First-principles data

| formula | space group | theory | remark | mean distance between the vanadium site and the 8 closest atoms [Å] |
|---|---|---|---|---|
| Mo5V | C2/m | DFT-r2SCAN | - | 2.696 |
| monoclinic Ta₄VFe | C2/m, No. 12 | DFT-r2SCAN | doubtful | 2.711 |